crystal & symmetry & case & theory & volume per atom [Å3/atom] \\
\hline
Al5 As1 P4 & Imm2, #44 & pressure: 4 GPa & PBEsol+D3(BJ) & 19.6 \\